Simulation summary

PBEsol gives W3MoGeSi7 (Pm) (-3% (010) biaxial strain) a N(E) within ~0.4 eV of EF of 0.118 states/eV per atom, a strain-induced change in total energy of 48.57 meV per atom and a mean in-plane stress (negative in compression) of -20.53 GPa.
rVV10 gives Li2ZrMoO4 (P-6m2) a N(E) within ~0.2 eV of EF of 0.632 states/eV per atom.